Computed values

amorphous 69.9SiO2·22.7Y2O3·7.4GeO2; r2SCAN with HSE06's shift (remark: a learned potential made the glass); calculated E_g (Tauc): 6.26 eV; refractive index n at λ = 633 nm: 1.703
amorphous 22La2O3·41.5HfO2·36.6MgO; r2SCAN with HSE06's shift (remark: a learned potential made the glass); calculated E_g (Tauc): 5.43 eV; refractive index n at λ = 633 nm: 1.990
amorphous 77.3ZrO2·22.7Al2O3; r2SCAN meta-GGA (remark: a learned potential made the glass); static dielectric constant: 18.3
amorphous Ba50Hf27Ta23 oxide; r2SCAN meta-GGA (remark: a learned potential made the glass); static dielectric constant: 14.4
amorphous Si65Na30Mg5 oxide; r2SCAN+rVV10 (remark: a learned potential made the glass); density ρ: 2.342 g/cc; Young's modulus E: 56.2 GPa; average cation CN: 4.41; bond length averaged over all bonds: 1.933 angstrom; energy of formation: -2.82 eV/atom
amorphous 62.6In2O3·29.3SnO2·8.1ZrO2; r2SCAN with HSE06's shift (remark: a learned potential made the glass); refractive index n at λ = 633 nm: 2.121
amorphous 50In2O3·13.9Al2O3·21.3SnO2·14.8ZnO; r2SCAN meta-GGA (remark: a learned potential made the glass); static dielectric constant: 15.0
amorphous Sn72Al28 oxide; r2SCAN meta-GGA (remark: a learned potential made the glass); static dielectric constant: 13.1
amorphous 82.4HfO2·14.1Al2O3·3.5La2O3; r2SCAN+rVV10 (remark: a learned potential made the glass); density ρ: 7.994 g/cc; Young's modulus E: 146 GPa; average cation CN: 6.03; bond length averaged over all bonds: 2.083 angstrom; energy of formation: -3.63 eV/atom
amorphous 81HfO2·16.4MgO·2.6La2O3; r2SCAN with HSE06's shift (remark: a learned potential made the glass); calculated E_g (Tauc): 5.55 eV; refractive index n at λ = 633 nm: 2.041
amorphous Mg44Al34B14Si8 oxide; r2SCAN with HSE06's shift (remark: a learned potential made the glass); calculated E_g (Tauc): 5.32 eV; refractive index n at λ = 633 nm: 1.633
amorphous Ni53Si24P23; r2SCAN meta-GGA (remark: a learned potential made the glass); density ρ: 6.076 g/cc; CN_avg: 9.23; bond length averaged over all bonds: 2.426 angstrom; energy of formation: -0.324 eV/atom
amorphous 48.8HfO2·34.9SiO2·16.3Al2O3; r2SCAN+rVV10 (remark: a learned potential made the glass); density ρ: 5.632 g/cc; Young's modulus E: 110 GPa; average cation CN: 5.09; bond length averaged over all bonds: 1.917 angstrom; energy of formation: -3.33 eV/atom
amorphous 56.1SiO2·22.3Al2O3·14.4B2O3·7.2Na2O; r2SCAN+rVV10 (remark: a learned potential made the glass); density ρ: 2.314 g/cc; Young's modulus E: 57.4 GPa; average cation CN: 4.01; bond length averaged over all bonds: 1.747 angstrom; energy of formation: -2.90 eV/atom
amorphous Si0.79Ca0.21O0.971N0.546; r2SCAN meta-GGA (remark: a learned potential made the glass); static dielectric constant: 7.64
amorphous In5Si21Te52Se22; r2SCAN with HSE06's shift (remark: a learned potential made the glass); refractive index n at λ = 1550 nm: 2.943
amorphous 74.2HfO2·13.8La2O3·11.9Al2O3; r2SCAN+rVV10 (remark: a learned potential made the glass); density ρ: 7.572 g/cc; Young's modulus E: 116 GPa; average cation CN: 6.03; bond length averaged over all bonds: 2.163 angstrom; energy of formation: -3.65 eV/atom
amorphous Si14B64N7H15 (ρ = 2.358 g/cm³); r2SCAN+rVV10 (remark: a learned potential made the glass); Young's modulus E: 229 GPa; CN_avg: 5.38; bond length averaged over all bonds: 1.816 angstrom; energy of formation: 0.0607 eV/atom; hydrostatic stress (compression positive): 4.4 GPa
amorphous Zr0.8Al0.2O0.872N0.685; r2SCAN with HSE06's shift (remark: a learned potential made the glass); calculated E_g (Tauc): 3.16 eV; refractive index n at λ = 633 nm: 2.444
amorphous Hf48La28Al24 oxide; r2SCAN meta-GGA (remark: a learned potential made the glass); static dielectric constant: 18.6
amorphous 77.6SiO2·9.3P2O5·13.1CaO; r2SCAN with HSE06's shift (remark: a learned potential made the glass); calculated E_g (Tauc): 7.27 eV; refractive index n at λ = 633 nm: 1.498
amorphous 35.1La2O3·64.9HfO2; r2SCAN with HSE06's shift (remark: a learned potential made the glass); calculated E_g (Tauc): 5.39 eV; refractive index n at λ = 633 nm: 2.053
amorphous Ge48Te29Se23; r2SCAN+rVV10 (remark: a learned potential made the glass); density ρ: 5.225 g/cc; Young's modulus E: 29.6 GPa; CN_avg: 2.95; bond length averaged over all bonds: 2.629 angstrom; energy of formation: -0.0225 eV/atom
amorphous 83.5Ga2O3·16.5ZnO; r2SCAN with HSE06's shift (remark: a learned potential made the glass); refractive index n at λ = 633 nm: 1.907